Computed values

We ran PBEsol on Y4ScAlO9 in P21/c, No. 14 and found that its volume is 13.9 Å³ per atom.